According to DFT-r2SCAN, the Hᵢ-Se(S) associate in 2H-molybdenum(IV) sulfide (No. 194) (2H phase, at the experimental lattice parameters, q = +1) has a Bader charge of one S atom 0.9 Å from the defect center of -0.51 e, a 3-atom average of the Mo net atomic charge (Bader) at 2.0 Å from the defect center of 1.19 e, a 2-atom average of the S net atomic charge (Bader) at 3.3 Å from the defect center of -0.62 e, a 2-atom average of the S net atomic charge (Bader) at 3.4 Å from the defect center of -0.62 e, a 6-atom average of the S net atomic charge (Bader) at 3.8 Å from the defect center of -0.61 e and a 3-atom average of the S net atomic charge (Bader) at 4.5 Å from the defect center of -0.66 e.